First-principles data

1. cubic GaAs (F4̄3m), Be_Ga at the Ga core of the perfect 60° dislocation, Burgers vector 1/2⟨110⟩, line along ⟨110⟩, glide plane (111), core structure: glide set, with a 5/7 ring and a single period, one defect per 16.0 Å of line: HSE06 on r2SCAN geometries (remark: not checked against measurements) equilibrium charge state q at the dislocation core for EF = E_VBM + Eg/2 -1 e, ground-state charge of the defect in bulk material away from the dislocation, EF at the middle of the band gap -1 e